Computed values

HISS run on a Si dangling bond (backed by two Si and one O) with added Br near the interface of HfO2/SiO2 on Si(001), 0.5 Å into the Si from interface 4, the lower (001) face of Si against SiO2 (remark: one site in one model; the site was built around H, so may be tight; a lower structure may be missing; its depth differs with its charge; not checked against measurements) finished: passivation reaction energy (negative if exothermic) exchanging atoms with Br2 molecules (Fermi level at mid-gap of Si) = -2.67 eV, passivation reaction energy (negative if exothermic) from HBr, releasing 1/2 H2 (Fermi level at mid-gap of Si) = -2.10 eV